Simulation summary

When Np2Tc3Ge4 (P21/c) is calculated with r2SCAN meta-GGA, the nearest neighbours (Tc–Ge) is 2.52 Å and the nearest neighbours (Np–Tc) is 2.96 Å. We ran r2SCAN meta-GGA on BaPdPt (Imma) and found that its field gradient Vzz (Ba) is 1.36 ×10²¹ V/m², its field gradient's asymmetry (Ba) is 0.89, its quadrupole coupling size (Ba) is 7.75 MHz, its highest NQR line (Ba) is 4.36 MHz, its field gradient Vzz (Pd) is -14.3 ×10²¹ V/m² and its field gradient's asymmetry (Pd) is 0.01. When Ba2CaMg (P4/mmm) is calculated with r2SCAN meta-GGA, the electrons per atom (filled shells, Ba 5p) is 6.0 and the band centre from the Fermi level (filled shells, Ba 5p) is -14.40 eV. We ran r2SCAN meta-GGA on NiRhB (Fdd2) and found that its colour CIELAB (L*) is 76, its colour CIELAB (a*) is 3, its colour CIELAB (b*) is 7 and its colour CIELAB (C*) is 7.